According to ωB97M-V/C-PCM//B3LYP-D4, the aqueous cleavage of the W-O bond of WO2(OH)-OWO2OH (a cluster model of WO3) by HF2⁻ with NH4⁺ (3 further explicit waters, etchant at 1 mol/L, its parts already together, a path on which the metal first binds the new group) (remark: this method missed its lab check; includes the metal's uptake of water; the metal may hold too few waters; forms with a further bridge, which can be much lower, were left out) has a ΔG of the product complex vs. separated reactants (25 °C) of -43.8 kJ/mol.